First-principles data

crystal & space group & method & result \\
\hline
chromium zirconium telluride CrZrTe$_{4}$ & P2/m & r2SCAN+rVV10 & quadrupole coupling size (Zr) 15.8 MHz; highest NQR line (Zr) 4.62 MHz \\
Sc3HfZn2 & P4/mmm & DFT (r2SCAN) & quadrupole coupling size (Zn) 2.74 MHz; highest NQR line (Zn) 0.823 MHz \\
hafnium manganese boride HfMn$_{4}$B$_{2}$ & Cmmm & DFT (r2SCAN) & quadrupole coupling size (B) 0.302 MHz; highest NQR line (B) 0.152 MHz \\
Ba2V(BO3)2 & C2/m & r2SCAN+U & quadrupole coupling size (V) 1.92 MHz; highest NQR line (V) 0.410 MHz; field gradient Vzz (B) 2.63 ×10²¹ V/m²; field gradient's asymmetry (B) 0.00; quadrupole coupling size (B) 2.58 MHz; highest NQR line (B) 1.29 MHz \\
CsKVBr6 & Cm & r2SCAN+U+rVV10 & quadrupole coupling size (K) 0.478 MHz; highest NQR line (K) 0.268 MHz; field gradient Vzz (V) 8.73 ×10²¹ V/m²; field gradient's asymmetry (V) 0.07; quadrupole coupling size (V) 11.0 MHz; highest NQR line (V) 2.35 MHz \\
La-Mg-Ga compound LaMgGa$_{3}$ & Cmcm & DFT (r2SCAN) & quadrupole coupling size (Mg) 7.55 MHz; highest NQR line (Mg) 2.23 MHz \\
tungsten chromium boride W$_{3}$CrB$_{2}$ & Fmm2 & DFT (r2SCAN) & quadrupole coupling size (B) 1.19 MHz; highest NQR line (B) 0.599 MHz \\
GeVSe3 & P21/m & r2SCAN+rVV10 & quadrupole coupling size (V) 5.56 MHz; highest NQR line (V) 1.15 MHz \\
Au6AlBi & P4/mmm & DFT (r2SCAN) & quadrupole coupling size (Bi) 228 MHz; highest NQR line (Bi) 37.9 MHz \\
K-Ca-Cd-Bi compound K$_{2}$CaCdBi$_{2}$ & Ibam & r2SCAN+rVV10 & quadrupole coupling size (Ca) 1.12 MHz; highest NQR line (Ca) 0.228 MHz; field gradient Vzz (Cd) -2.88 ×10²¹ V/m²; field gradient's asymmetry (Cd) 0.71; field gradient Vzz (Bi) -44.1 ×10²¹ V/m²; field gradient's asymmetry (Bi) 0.66 \\
Mg-Au-Zn compound MgAu$_{2}$Zn$_{2}$ & I4/mmm & DFT (r2SCAN) & quadrupole coupling size (Zn) 2.44 MHz; highest NQR line (Zn) 0.732 MHz \\
barium zinc chromium fluoride BaZnCrF$_{7}$ & P2$_{1}$/c & r2SCAN+U & quadrupole coupling size (Zn) 13.4 MHz; highest NQR line (Zn) 3.98 MHz; field gradient Vzz (Cr) -1.18 ×10²¹ V/m²; field gradient's asymmetry (Cr) 0.18; quadrupole coupling size (Cr) 4.29 MHz; highest NQR line (Cr) 2.16 MHz \\